formula; space group; system; method; calculated direct band gap [eV]
CsAcSe2; #194; same cell size and shape as CsAcTe2; SCAN+rVV10; 2.660